First-principles data

Within DFT (r2SCAN), F substituting for O neighboring Ge substituting for Al in α-aluminum oxide [R-3c] (charge 0, atom: Al with 5 O at 1.80 to 1.99 Å and 1 F at 1.91 Å, 1.9 Å from the defect) is found to have a Bader charge of Al (ground state) of 2.52 e and a change in the Bader charge of Al (from the perfect crystal) of 0.00 e.